Formula  Space group  Case  observed  Method  Remark  Result
NaBiHf2O6  C2/m  neutral O monovacancy (V(O)) (2-fold site), 30-atom supercell  -  r²SCAN  -  largest shift of a host atom 1.799 Å
Sc5CoNi4  P4/mmm  (110) surface, 4.4 Å film  -  GGA-PBEsol  -  density of states within about 0.2 eV of the Fermi level 0.820 states/eV per atom; largest spin moment on one atom 0.000 μB
BaSr2Fe2Si4O14  C2  -  -  r²SCAN  -  net moment 0.43 μB/atom
HfZr3O  R-3m  N substituting for O (N(O)), 1 in every 7 substituted  -  r²SCAN  -  lattice constant a 6.418 Å; lattice constant c 7.858 Å; mean distance from the doped site to its 6 nearest neighbours 2.249 Å; change in volume per atom 0.131 %
tricopper silicide (Cu3Si)  C2/m  neutral Si monovacancy (V(Si)), copper-rich, 32 atoms/cell  -  MACE-MPA-0 (machine-learned potential)  -  defect formation energy 0.79 eV
Ga4BP5  R3m  -  -  optB86b-vdW  -  hole mass (harmonic mean over directions) 0.224 m_e
Ba2MgB2O6  R-3m  Cl substituting for O (Cl(O)), 1 in every 24 substituted  -  HISS  -  computed widest gap near the Fermi level 3.412 eV; computed gap between filled and empty levels 3.334 eV; net spin moment of the cell 1 μB; largest spin moment on one atom 0.153 μB
La2Pd6Sn (10-11) surface  P-3m1  film thickness 7.7 Å  -  r²SCAN  -  mean distance to the nearest neighbour 2.729 Å; distance between the film's outermost nuclei 6.653 Å; shortest distance between two atoms 2.623 Å
Zr6MoRh (100) surface  I4/mmm  film thickness 11.6 Å  -  BEEF-vdW  doubtful: it includes the strain energy of another functional's geometry  surface energy 1.67 J/m2
ordered Zr0.25Ti0.75N (100) surface  I4/mmm  film thickness 8.6 Å  -  HSE  -  density of states within about 0.2 eV of the Fermi level 0.363 states/eV per atom
silver sulfide (Ag2S)  P212121  -  Ag2S (α): formation enthalpy = -32.6 kJ/mol (298.15 K)  r2SCAN+D3(BJ)  doubtful: it includes the strain energy of another functional's geometry  energy of formation -0.14 eV/atom
Ta2WS5Se  Cm  P substituting for S (P(S)) (site 3 of 3), 1 in every 20 substituted  -  r2SCAN+D3(BJ)  -  substitution energy 2.16 eV